| compound | space group | system | theory | remark | electron band mass [m0] | experimental value |
|---|---|---|---|---|---|---|
| ordered Cs0.25Rb0.75Te | Pm | - | r²SCAN | - | 0.96 | - |
| Na2LiBrI2 | Cmcm | - | AM05 | - | 0.30 | - |
| SnBiO2Cl | I4mm | - | TM | - | 0.30 | - |
| Mg3NBi | Pm-3m | - | r²SCAN | - | 0.22 | - |
| Ra2LaFeO6 | Fm-3m | - | GGA-PBEsol | not the ground state | 0.90 | - |
| Ba2TeI2 | R-3m | - | AK13 | - | 1.10 | - |
| La7GaO12 | P1 | - | r²SCAN | - | 0.67 | - |
| Sr2Sb2O2S3 | C2/m | - | BEEF-vdW | - | 0.40 | - |
| ordered Na1.5Li1.5H2At | C222 | - | r²SCAN | - | 0.48 | - |
| K5AgO2S | P4/mmm | - | r²SCAN | doubtful | 1.18 | - |
| As2OSe2 | P21 | - | rVV10 | - | 0.14 | - |
| ordered PbS0.75Se0.25 | R3m | - | r²SCAN | - | 0.65 | - |
| AgScSe2 | I-42d | - | AM05 | - | 1.06 | - |
| Hg3PbSe4 | P-43m | - | r²SCAN | - | 0.39 | - |
| ordered AgSn0.5Ge0.5Br3 | R3 | - | r²SCAN | - | 0.89 | - |
| Ag2PbTiS2Se2 | C2 | - | HSE | doubtful: it relaxed to a cell whose proportions differ from the given one's by over 8% | 0.81 | - |
| CaMg2ZnBi2N6 | P1 | - | GGA-PBEsol | doubtful: the gap is so narrow that the bands may be inverted | 0.08 | - |
| ordered BaGa2Se1.5S0.5Te2 | Pm | - | PBEsol+D3(BJ) | - | 0.36 | - |
| ordered Sc0.25In0.5Al0.25N | I-4 | - | AM05 | - | 0.33 | - |
| Na2SrSnTe4 | I-42m | - | r²SCAN | - | 0.34 | - |
| copper indium ditelluride (CuInTe2) | Pmn21 | - | HSE | - | 0.06 | CuInTe2 (I-42d): electron mass 0.16 m_e (density-of-states, from fit to transport data, fit to electrical data) |
| cubic perovskite CsHgF3 | - | (111) in-plane biaxial strain of -2.4% | GGA-PBEsol | - | 0.31 | - |
| InGa2SbAs2 | Cm | - | LMBJ | - | 0.05 | - |
| ordered Cs0.75Rb0.25CaAs0.5Sb0.5 | I4mm | - | r²SCAN | - | 0.26 | - |